In-Ga-O in the amorphous phase (In:Ga at. ratio 3:1), In atom (bonded to 6 O; 3.81 Å from the defect) at an O vacancy holding one H (charge -1; as H on metal; the missing O was bonded to 3 In and 1 Ga; nearest metals Ga at 1.7 Å, In at 1.9 Å, In at 2.4 Å, In at 2.5 Å and In at 3.6 Å) by HSE06 on r2SCAN geometries (remark: such values missed their lab check, which had only other elements; a learned potential made the glass; it may ionize in a larger cell; metals trap two of the electrons, and in HSE06 such forms are almost never as stable as charge +1) => quadrupole coupling C_Q of ¹¹⁵In -323 MHz
In-Ga-O in the amorphous phase (In:Ga at. ratio 2:1), In atom (bonded to 6 O at 2.13 to 2.46 Å), defect-free, quenched sample 7 by HSE06 on r2SCAN geometries (remark: such values missed their lab check, which had only other elements; a learned potential made the glass) => quadrupole coupling C_Q of ¹¹⁵In 184 MHz
In-Zn-O in the amorphous phase (In:Zn at. ratio 1:2), In atom (bonded to 6 O at 2.07 to 2.47 Å), defect-free, quenched sample 3 by HSE06 on r2SCAN geometries (remark: such values missed their lab check, which had only other elements; a learned potential made the glass) => quadrupole coupling C_Q of ¹¹⁵In 361 MHz
In-Zn-O in the amorphous phase (In:Zn at. ratio 1:1), In atom (bonded to 6 O; 3.49 Å from the defect) at an O vacancy holding one H (charge +1; as H on metal; the missing O was bonded to 1 In and 3 Zn; nearest metals In at 1.8 Å, Zn at 2.1 Å, Zn at 2.3 Å, Zn at 3.1 Å and Zn at 3.3 Å) by HSE06 on r2SCAN geometries (remark: such values missed their lab check, which had only other elements; a learned potential made the glass; includes a lasting rearrangement of the glass) => quadrupole coupling C_Q of ¹¹⁵In 172 MHz
amorphous In-Ga-Zn-O (In:Ga:Zn = 2:1:1), In atom (bonded to 5 O; 3.77 Å from the defect) at an O vacancy holding one H (charge +1; as H on metal; the missing O was bonded to 1 In, 2 Ga and 1 Zn; nearest metals Ga at 1.8 Å, Zn at 1.8 Å, In at 2.2 Å, Ga at 2.9 Å and In at 3.7 Å) by HSE06 on r2SCAN geometries (remark: such values missed their lab check, which had only other elements; a learned potential made the glass) => quadrupole coupling C_Q of ¹¹⁵In 237 MHz
In-Zn-O in the amorphous phase (In:Zn at. ratio 5:1), In atom (bonded to 5 O; to 6 O without the defect; 2.49 Å from the defect) at interstitial H (charge -1; as a hydroxyl; nearest metals Zn at 2.2 Å, In at 2.4 Å, In at 2.5 Å, In at 2.7 Å and In at 3.1 Å) by HSE06 on r2SCAN geometries (remark: such values missed their lab check, which had only other elements; a learned potential made the glass; the structure isn't a minimum in HSE06; it may ionize in a larger cell; metals trap two of the electrons, and in HSE06 such forms are almost never as stable as charge +1; includes a lasting rearrangement of the glass) => quadrupole coupling C_Q of ¹¹⁵In 149 MHz
In-Ga-O in the amorphous phase (In:Ga at. ratio 1:1), In atom (bonded to 4 O and 1 H; to 5 O without the defect; 1.84 Å from the defect) at an O vacancy holding one H (charge +1; as H on metal; the missing O was bonded to 1 In and 2 Ga; nearest metals Ga at 1.6 Å, In at 2.1 Å, Ga at 2.1 Å, In at 3.5 Å and Ga at 3.7 Å) by HSE06 on r2SCAN geometries (remark: such values missed their lab check, which had only other elements; a learned potential made the glass) => quadrupole coupling C_Q of ¹¹⁵In 258 MHz
amorphous In-Ga-Zn-O (In:Ga:Zn = 10:1:1), In atom (bonded to 6 O at 2.07 to 2.48 Å) (the lower in coupling of 2 such), defect-free, quenched sample 6 by r²SCAN (remark: such values missed their lab check, which had only other elements; a learned potential made the glass) => quadrupole coupling C_Q of ¹¹⁵In 167 MHz, field-gradient asymmetry η 0.32
In-Zn-O in the amorphous phase (In:Zn at. ratio 2:1), In atom (bonded to 4 O; to 5 O without the defect; 2.52 Å from the defect) at an O vacancy (charge +2; the missing O was bonded to 1 In and 3 Zn; nearest metals Zn at 1.9 Å, Zn at 2.3 Å, Zn at 2.4 Å, In at 2.5 Å and In at 3.3 Å) by LAK on r2SCAN geometries (remark: such values missed their lab check, which had only other elements; a learned potential made the glass) => quadrupole coupling C_Q of ¹¹⁵In 91 MHz
amorphous In-Ga-Zn-O (In:Ga:Zn = 3:2:1), In atom (bonded to 6 O; 3.91 Å from the defect) at an O vacancy holding one H (charge -1; as H on metal; the missing O was bonded to 2 In and 1 Ga; nearest metals Ga at 1.9 Å, In at 2.3 Å, In at 2.3 Å, In at 3.3 Å and In at 3.5 Å) by HSE06 on r2SCAN geometries (remark: such values missed their lab check, which had only other elements; a learned potential made the glass; it may ionize in a larger cell; metals trap two of the electrons, and in HSE06 such forms are almost never as stable as charge +1; the sign means little, as η is near 1) => quadrupole coupling C_Q of ¹¹⁵In -90 MHz
amorphous In2O3, In atom (neighbours O at 2.10, 2.11 and 2.19 Å; H at 1.87 and 1.91 Å; nearest metal In at 3.16 Å; 1.87 Å from the defect) at an O vacancy holding two H (charge 0; as two H on metals; the missing O was bonded to 4 In; nearest metals In at 2.1 Å, In at 2.2 Å, In at 2.4 Å, In at 2.9 Å and In at 3.9 Å) by HSE06 on r2SCAN geometries (remark: such values missed their lab check, which had only other elements; a learned potential made the glass) => quadrupole coupling C_Q of ¹¹⁵In 218 MHz, field-gradient asymmetry η 0.23
amorphous In-Ga-Zn-O (In:Ga:Zn = 2:3:1), In atom (neighbours O at 2.07, 2.11, 2.27 and 2.38 Å; H at 1.78 Å; nearest metal Ga at 3.28 Å; 1.65 Å from the defect) at an O vacancy holding one H (charge -1; as H on metal; the missing O was bonded to 2 In and 1 Ga; nearest metals In at 1.6 Å, Ga at 2.4 Å, In at 2.4 Å, Ga at 2.8 Å and Zn at 3.1 Å) by HSE06 on r2SCAN geometries (remark: such values missed their lab check, which had only other elements; a learned potential made the glass; metals trap two of the electrons, and in HSE06 such forms are almost never as stable as charge +1) => quadrupole coupling C_Q of ¹¹⁵In -471 MHz, field-gradient asymmetry η 0.25
amorphous In-Ga-Zn-O (In:Ga:Zn = 3:1:1), In atom (bonded to 5 O; 3.69 Å from the defect) at an O vacancy with one H 3.9 Å away (charge -1; as H on metal; the missing O was bonded to 2 In and 1 Zn; the metals nearest to the vacant site are Ga at 1.1 Å, Zn at 1.8 Å, Zn at 2.0 Å, In at 3.3 Å and Zn at 3.4 Å) by r²SCAN (remark: such values missed their lab check, which had only other elements; a learned potential made the glass; it may ionize in a larger cell; metals trap two of the electrons, and in HSE06 such forms are almost never as stable as charge +1) => quadrupole coupling C_Q of ¹¹⁵In -285 MHz, field-gradient asymmetry η 0.53
amorphous In-Ga-Zn-O (In:Ga:Zn = 3:1:2), In atom (neighbours O at 2.04, 2.08, 2.18, 2.22 and 2.28 Å; nearest metal Zn at 3.14 Å; 2.27 Å from the defect) at an O vacancy (charge +2; the missing O was bonded to 4 In; nearest metals In at 2.3 Å, In at 2.4 Å, In at 2.5 Å, In at 2.6 Å and Ga at 3.5 Å) by LAK on r2SCAN geometries (remark: such values missed their lab check, which had only other elements; a learned potential made the glass) => quadrupole coupling C_Q of ¹¹⁵In 310 MHz, field-gradient asymmetry η 0.70
amorphous In-Ga-Zn-O (In:Ga:Zn = 4:1:1), In atom (with a share of the trapped electrons; neighbours O at 2.10, 2.14 and 2.41 Å; nearest metal Zn at 2.80 Å; 1.52 Å from the defect) at an O vacancy (charge 0; the missing O was bonded to 3 In and 2 Zn; nearest metals In at 1.5 Å, In at 2.3 Å, In at 2.4 Å, Zn at 2.4 Å and Zn at 2.5 Å) by LAK on r2SCAN geometries (remark: such values missed their lab check, which had only other elements; a learned potential made the glass) => quadrupole coupling C_Q of ¹¹⁵In 421 MHz, field-gradient asymmetry η 0.57
amorphous In-Ga oxide (In:Ga = 1:2), In atom (bonded to 5 O at 2.11 to 2.34 Å), defect-free, quenched sample 6 by HSE06 on r2SCAN geometries (remark: such values missed their lab check, which had only other elements; a learned potential made the glass) => quadrupole coupling C_Q of ¹¹⁵In 237 MHz